Simulation summary

With MS0, we obtain for Tl<sub>2</sub>AlGaSe<sub>4</sub> in I-42m, tetragonal a mean electron mass of 0.31 m_e.